Simulation summary

[HISS] Pt2Cu2Zn (R-3m, rhombohedral): electronic density of states near the Fermi level (within about 0.2 eV) = 0.274 states/eV per atom